With GGA-PBE, we obtain for the (10-10) surface plane of hexagonal TiPdGe (P-62m, hexagonal) (film thickness 9.5 Å) a density of states within about 0.2 eV of the Fermi level of 0.863 states/eV per atom. Calculations on the (100) surface plane of orthorhombic RuNi3 (Pmmn, orthorhombic) (film thickness 4.1 Å) with GGA-PBEsol yield a density of states within about 0.2 eV of the Fermi level of 1.769 states/eV per atom.